Simulation summary

* Sc2IrO6 [#136], (001) surface plane, thickness t = 18.7 Å: DFT-LDA work function 4.21 eV
* ScVB4, slab model of the (11-20) surface, around 8 Å in thickness: HSE work function 4.60 eV
* Nb2O3 [C2/c], Ta substituting for Nb, 25% Ta: PBEsol+DMFT largest lasting moment of a d shell in the paramagnet 0.077 μB, largest instantaneous moment of a d shell 1.513 μB
* beta-indium monoselenide, Sc substituting for Se, 1 of 16 replaced: rVV10 (remark: doubtful) substitution energy 1.41 eV
* HfZrTiPtS8 [P2/m]: MS-PBEl onset of strong absorption (10 per μm) 1.370 eV, reflectance at 589 nm 37.48 %, refractive index at 589 nm 4.015, extinction coefficient at 589 nm 0.733, refractive index at 193 nm 2.046, extinction coefficient at 193 nm 1.575
* Ag3PdZn2Si4 [#5]: HSE12 (remark: doubtful: the cell and its end members may not have kept one structure) energy of mixing from Pd2ZnSi2 and Ag2ZnSi2 in the C2/m structure -5.226 meV/atom
* RuCo2NiAl4 [#123], Mn substituting for Ru, 1 of 4 replaced: HSE (remark: doubtful: the cells may be in different spin or electronic states, so their differences needn't come from the stated change) density of states within about 0.4 eV of the Fermi level 0.231 states/eV per atom
* TaRuCu2Pt2 [#44]: HSE (remark: doubtful: it includes the strain energy of another functional's geometry) formation energy -0.13 eV per atom